Calculated properties

## trigonal Mg2CaP2(01-12) slab (P-3m1)
r2SCAN results
surface energy: 0.9 J/m²

## pyrochlore Sn2Bi2O7(111) slab
r2SCAN results
remark: may be polar
surface energy: 1.3 J/m²

## Mn2GeO6 (C2/m), (001) surface
r2SCAN results
surface energy: 0.4 J/m²

## orthorhombic Ag3SbSe2S2(230) slab (Pmn21)
r2SCAN+rVV10 results
surface energy: 0.4 J/m²

## Dy2Ni2PbSb (P-4m2), (001) surface, no spin
r2SCAN results
surface energy: 1.2 J/m²

## orthorhombic Au5Na3S4(100) slab (Ccc2)
r2SCAN results
surface energy: 0.3 J/m²

## triclinic SnCu2CaGeTe4(110) slab (P1)
r2SCAN+rVV10 results
surface energy: 0.4 J/m²

## trigonal BeB38As38Te(10-11) slab (P3)
r2SCAN results
remark: may be polar
surface energy: 1.7 J/m²

## orthorhombic OsRu5Ti6P6(120) slab (Amm2)
r2SCAN+rVV10 results
surface energy: 2.2 J/m²

## tetragonal Ta2BeSiO8(310) slab (I-4m2)
r2SCAN results
surface energy: 1.3 J/m²

## MnFeSi2 (P21), (100) surface
r2SCAN results
surface energy: 1.9 J/m²

## tetragonal AlInZnGeSb4(100) slab (I-4)
r2SCAN results
surface energy: 0.6 J/m²

## Ca6ZrO8 (Fm-3m), (311) surface
r2SCAN results
surface energy: 1.4 J/m²

## 211 MAX phase AlV2C(0001) slab
r2SCAN results
surface energy: 2.5 J/m²

## hexagonal WTiAs2(21-30) slab (P-6m2)
PBEsol results
surface energy: 2.1 J/m²

## orthorhombic Cu2Ni2FeGd(010) slab (Cmmm)
r2SCAN results
surface energy: 1.8 J/m²

## MgCd3Se4 (P-43m), (210) surface
r2SCAN results
surface energy: 0.5 J/m²

## PbBi8Sb4As3 (R3m), (01-12) surface
r2SCAN+rVV10 results
surface energy: 0.5 J/m²

## rhombohedral SnZnRu4Ta2(0001) slab (R-3m)
r2SCAN results
surface energy: 2.6 J/m²

## monoclinic AlInNa2Ge4(11-1) slab (Cc)
r2SCAN+rVV10 results
remark: may be polar
surface energy: 0.8 J/m²

## tetragonal Ga2LiGe2(100) slab (I-42d)
r2SCAN results
surface energy: 0.7 J/m²

## tetragonal Al2AuCuTe4(001) slab (I-42m)
r2SCAN results
surface energy: 0.4 J/m²

## tetragonal Ir3Rh2Fe3(103) slab (P4/mmm)
r2SCAN results
surface energy: 2.4 J/m²

## trigonal Mg2SiO4(11-22) slab (P-3m1)
r2SCAN results
surface energy: 1.7 J/m²